DFT results

Task: estimate the r2SCAN result for Li2CaGd3Ru2O12 [#1] (remark: the magnetic order is undecided).
Answer: maximum atomic magnetic moment μ_max 6.86 μB, μ_0M_s 0.00 T and lowest energy among non-FM spin configurations, referenced to FM -1 meV per magnetic atom

Task: estimate the r2SCAN result for the titanium vanadium nitride Ti4VN4 [#87].
Answer: maximum atomic magnetic moment μ_max 1.22 μB, μ_0M_s 0.17 T, Fermi-level spin polarization magnitude 36 % and lowest energy among non-FM spin configurations, referenced to FM 31 meV per magnetic atom